{"compound": "reaction Ru(C6H6)(chd)* → Ru(cyclo[CH2CHCHCHCHCH])(C6H6)* + H* on Al-terminated RuAl(100) precovered with 14.9 Al per nm²", "system": "1.61 nm² cell, chd: 1,3-cyclohexadiene", "method": "rev-vdW-DF2", "remark": "this method missed its lab check on clean surfaces' barriers; the barrier may be too high, as the path starts above the reactants' lowest state; the layer is metastable; the barrier may be too low, as DFT didn't follow the whole path", "activation barrier from the adsorbed reactant [eV]": 0.81, "energy of the transition state relative to the gas-phase reactant [eV]": -0.01, "energy of the transition state less that on the clean surface, both relative to the gas [eV]": -0.14}
{"compound": "dissociation of adsorbed Al(C2H5)Br2 into Al(C2H5)Br* and Br* on Al-terminated ZrAl3(110) (D0₂₃ structure)", "method": "r2SCAN+rVV10//rev-vdW-DF2", "remark": "the same calculation in rev-vdW-DF2 missed its lab check", "activation barrier from the adsorbed reactant [eV]": 0.05, "energy of the transition state relative to the gas-phase reactant [eV]": -2.14}
{"compound": "RuOF4* → RuOF3* + F* on Ru(0001) already carrying 23.6 × 10¹⁴ B adatoms/cm²", "system": "1.02 nm² cell", "method": "rev-vdW-DF2", "remark": "this method missed its lab check on clean surfaces' barriers; it may split as it lands; the layer has a lower arrangement that the search missed; the search may have missed a lower arrangement of the layer", "activation barrier from the adsorbed reactant [eV]": 0.30}
{"compound": "reaction Rh(cyclo[CH2CHCHCHCHCH])(MeCp)* → Rh(MeCp)* + cyclo[CH2CHCHCHCHCH]* on Rh(100)", "method": "optB88-vdW//rev-vdW-DF2", "remark": "the same calculation in rev-vdW-DF2 missed its lab check; a bond is so stretched that an adsorbate may be little more than its pieces; the barrier may be too low, as DFT didn't follow the whole path", "activation barrier from the adsorbed reactant [eV]": 0.39}
{"compound": "elimination of one (CH3)3CN ligand from surface-bound Mo((CH3)3CN)2(N(CH3)2)2, leaving Mo((CH3)3CN)(N(CH3)2)2* and (CH3)3CN* on Mo(321) with a 5.4 Si/nm² precoverage", "system": "1.67 nm² cell", "method": "rev-vdW-DF2", "remark": "this method missed its lab check on clean surfaces' barriers", "activation barrier from the adsorbed reactant [eV]": 0.79, "energy of the transition state relative to the gas-phase reactant [eV]": -2.10}
{"compound": "reaction Ni(acac)2* → Ni(CH3C(O)CC(CH3)O)(acac)* + H* on Al/Ni-terminated NiAl(110) precovered with 1.2 acac per nm²", "system": "1.64 nm² cell, acac: acetylacetonate", "method": "rev-vdW-DF2", "remark": "this method missed its lab check on clean surfaces' barriers; the barrier may be far too high, as the path may not begin at the reactant's lowest pose", "activation barrier from the adsorbed reactant [eV]": 2.10}
{"compound": "dissociation step SiH3CH3(ad) → CH3(ad) + SiH3(ad) on Co/Si-terminated CoSi(100) precovered with 13.7 × 10¹⁴ Si atoms/cm²", "system": "1.17 nm² cell", "method": "optB88-vdW//rev-vdW-DF2", "remark": "the same calculation in rev-vdW-DF2 missed its lab check on clean surfaces' barriers", "activation barrier from the adsorbed reactant [eV]": 1.86, "reverse activation barrier from the separately adsorbed products [eV]": 2.97, "energy of the transition state relative to the gas-phase reactant [eV]": 1.44}
{"compound": "CHCCCHCO* dissociation into CHCCCH* and CO* on Ir(100)", "method": "optB88-vdW//rev-vdW-DF2", "remark": "the same calculation in rev-vdW-DF2 missed its lab check", "activation barrier from the adsorbed reactant [eV]": 0.39}
{"compound": "SiH3CH3* → SiH2CH3* + H* over RuSi(110) in the CsCl structure type, Ru/Si-terminated, carrying 2.1 TMM/nm²", "system": "0.97 nm² cell, tmm: trimethylenemethane", "method": "optB88-vdW//rev-vdW-DF2", "remark": "the same calculation in rev-vdW-DF2 missed its lab check on clean surfaces' barriers; it may split as it lands", "activation barrier from the adsorbed reactant [eV]": 0.39}
{"compound": "reaction Al(acac)(CH3)2* → Al(acac)(CH3)* + CH3* on Al/Cu-terminated θ-CuAl2(101)", "system": "acac: acetylacetonate", "method": "RPBE//rev-vdW-DF2", "remark": "the reactant is unbound in this method, so this means little", "activation barrier from the adsorbed reactant [eV]": 0.68}
{"compound": "the reaction Si2Cl6* → SiCl2SiCl3* + Cl* on Ni/Si-terminated NiSi(010) (axes b < a < c)", "method": "r2SCAN+rVV10//rev-vdW-DF2", "remark": "the same calculation in rev-vdW-DF2 missed its lab check; DFT didn't follow the whole path", "activation barrier from the adsorbed reactant [eV]": 0.25, "energy of the transition state relative to the gas-phase reactant [eV]": -0.39}
{"compound": "elementary step SiHCl3* → SiHCl2* + Cl* on the Si termination of Mo3Si(110) at 5.9 nm⁻² I precoverage", "system": "1.35 nm² cell", "method": "r2SCAN+rVV10//rev-vdW-DF2", "remark": "the same calculation in rev-vdW-DF2 missed its lab check on clean surfaces' barriers; the layer rearranges into a higher form than its reference, and a lower one may exist; only an estimate, as no saddle converged", "activation barrier from the adsorbed reactant [eV]": 2.21, "energy of the transition state relative to the gas-phase reactant [eV]": 1.88}